the Ne + Pt system (two neutral atoms in free space) (lowest electronic state found, relative to the separated-atom limit) was studied in scalar-relativistic MP2 (remark: not checked against measurements; lacks spin-orbit coupling, which matters here), where its pair potential V(r) at r = 0.9 Å equals 137.5 eV, its pair potential V(r) at r = 1 Å equals 85.70 eV, its pair potential V(r) at r = 1.1 Å equals 52.92 eV, its pair potential V(r) at r = 1.2 Å equals 32.31 eV, its pair potential V(r) at r = 1.3 Å equals 19.54 eV and its pair potential V(r) at r = 1.4 Å equals 11.75 eV.
the C + Rh system (two neutral atoms in free space) (lowest electronic state found, relative to the separated-atom limit) was studied in scalar-relativistic MP2 (remark: not checked against measurements), where its pair potential V(r) at r = 1 Å equals 23.77 eV, its pair potential V(r) at r = 1.1 Å equals 9.452 eV and its pair potential V(r) at r = 1.2 Å equals 1.157 eV.
the Tc + Au system (two neutral atoms in free space) (lowest electronic state found, relative to the separated-atom limit) was studied in scalar-relativistic PBE0 (remark: not checked against measurements), where its pair potential V(r) at r = 0.9 Å equals 424.3 eV, its pair potential V(r) at r = 1 Å equals 258.7 eV, its pair potential V(r) at r = 1.1 Å equals 160.6 eV, its pair potential V(r) at r = 1.2 Å equals 101.2 eV, its pair potential V(r) at r = 1.3 Å equals 64.38 eV and its pair potential V(r) at r = 1.4 Å equals 41.33 eV.
Within scalar-relativistic PBE0, the Kr + Hg system (two neutral atoms in free space) (lowest electronic state found, relative to the separated-atom limit) (remark: not checked against measurements) is found to have a pair potential V(r) at r = 0.35 Å of 9826.9 eV, a pair potential V(r) at r = 0.4 Å of 6785.9 eV, a pair potential V(r) at r = 0.45 Å of 4783.8 eV, a pair potential V(r) at r = 0.5 Å of 3403.4 eV, a pair potential V(r) at r = 0.6 Å of 1829.7 eV and a pair potential V(r) at r = 0.7 Å of 1067.3 eV.
the Y + Hg system (two neutral atoms in free space) (lowest electronic state found, relative to the separated-atom limit) was studied in scalar-relativistic r²SCAN (remark: not checked against measurements), where its pair potential V(r) at r = 0.35 Å equals 10539.2 eV, its pair potential V(r) at r = 0.4 Å equals 7264.3 eV, its pair potential V(r) at r = 0.45 Å equals 5093.8 eV, its pair potential V(r) at r = 0.5 Å equals 3623.3 eV, its pair potential V(r) at r = 0.6 Å equals 1973.1 eV and its pair potential V(r) at r = 0.7 Å equals 1155.9 eV.
Within scalar-relativistic r²SCAN, the Zr + Mo system (two neutral atoms in free space) (lowest electronic state found, relative to the separated-atom limit) (remark: not checked against measurements) is found to have a pair potential V(r) at r = 0.3 Å of 10164.2 eV, a pair potential V(r) at r = 0.35 Å of 6865.2 eV, a pair potential V(r) at r = 0.4 Å of 4890.3 eV, a pair potential V(r) at r = 0.45 Å of 3446.9 eV, a pair potential V(r) at r = 0.5 Å of 2467.4 eV and a pair potential V(r) at r = 0.6 Å of 1373.0 eV.
the Sr + Tl system (two neutral atoms in free space) (lowest electronic state found, relative to the separated-atom limit) was studied in scalar-relativistic ωB97M-V (remark: not checked against measurements), where its pair potential V(r) at r = 0.35 Å equals 10437.3 eV, its pair potential V(r) at r = 0.4 Å equals 7202.4 eV, its pair potential V(r) at r = 0.45 Å equals 5059.0 eV, its pair potential V(r) at r = 0.5 Å equals 3605.5 eV, its pair potential V(r) at r = 0.6 Å equals 1970.2 eV and its pair potential V(r) at r = 0.7 Å equals 1159.6 eV.
the Sb + Cs system (two neutral atoms in free space) (lowest electronic state found, relative to the separated-atom limit) was studied in scalar-relativistic r²SCAN (remark: not checked against measurements), where its pair potential V(r) at r = 1.4 Å equals 73.25 eV, its pair potential V(r) at r = 1.5 Å equals 51.66 eV, its pair potential V(r) at r = 1.6 Å equals 36.31 eV, its pair potential V(r) at r = 1.8 Å equals 17.59 eV, its pair potential V(r) at r = 2 Å equals 8.262 eV and its pair potential V(r) at r = 2.2 Å equals 3.714 eV.